* LaMgFeSnO6 in Pc: r2SCAN+U and HSE06 single-crystal elastic constant C46 1.7 GPa